First-principles data

According to r2SCAN, C on O's site next to La on Hf's site in HfO2 (space group Pca21) (charge -1, at a 4-fold site of O, C1 symmetry) has a C–O bond length at the defect of 1.580 Å and a net spin magnetic moment of 0 μB.
At the r2SCAN+rVV10 level, a C atom (bonded to O and 2 C, and to Ta of the surface) of intact adsorbed acetylacetone (enol) on bare Ta(110) (coverage 0.81 per nm²) shows a C–O bond length of 1.47 Å, a minimum bond distance r_min(C–C) of 1.47 Å, a d_max(C–C) of 1.50 Å, a d(C–Ta_surf) of 2.30 Å and a height relative to the topmost heavy atom of the surface before adsorption of 2.2 Å.